{"formula": "ordered Mg0.5Cd0.5Te", "sg": "P3m1, no. 156", "case": "point defect Sb_Te (next to 3 Cd and 1 Mg), 1/18 substitution", "xc": "HSEsol", "computed largest gap near EF [eV]": 1.364, "maximum local spin moment [μ_B]": 0.214}